Computed values

According to r²SCAN+rVV10, monolayer SnGeS2 in the SnS structure, Ge and S on top, Sn and S at the bottom (coherent polarization switching at fixed lattice, s = path length over all atoms) (remark: not checked against measurements) has an energy relative to the start at s = 0.18 Å of 46.9 meV per 4-atom cell, an energy relative to the start at s = 0.38 Å of 172.5 meV per 4-atom cell, an energy relative to the start at s = 0.67 Å of 183.8 meV per 4-atom cell, an energy relative to the start at s = 0.82 Å of 196.8 meV per 4-atom cell, an energy relative to the start at s = 1.05 Å of 335.7 meV per 4-atom cell and an energy relative to the start at s = 1.27 Å of 424.4 meV per 4-atom cell.